{"compound": "KNdTe4", "space_group": "P4/nbm", "method": "r2SCAN+rVV10", "K phonon band center [cm⁻¹]": 106, "Nd phonon band center [cm⁻¹]": 104, "Te phonon band center [cm⁻¹]": 95}
{"compound": "Ta12WO33", "space_group": "C2", "system": "electrons", "method": "r2SCAN + spin-orbit coupling", "Seebeck coefficient (1e+18 cm⁻³ doping, 300 K) [μV K⁻¹]": -483, "Seebeck coefficient (1e+19 cm⁻³ doping, 300 K) [μV K⁻¹]": -288, "Seebeck coefficient (1e+20 cm⁻³ doping, 300 K) [μV K⁻¹]": -115, "Seebeck coefficient (1e+21 cm⁻³ doping, 300 K) [μV K⁻¹]": -23}